C$_2$Cl$_4$S$_2$ (#14); rVV10 (remark: without LO-TO splitting); maximum zone-center phonon frequency (no LO-TO splitting) 785 cm-1
Zr4WCr (P4/mmm); r2SCAN (remark: without LO-TO splitting); maximum zone-center phonon frequency (no LO-TO splitting) 198 cm-1
SnIrTa (#216); PBEsol (remark: without LO-TO splitting); maximum zone-center phonon frequency (no LO-TO splitting) 197 cm-1
InHSe (#2); r2SCAN+D3(BJ) (remark: without LO-TO splitting); maximum zone-center phonon frequency (no LO-TO splitting) 4354 cm-1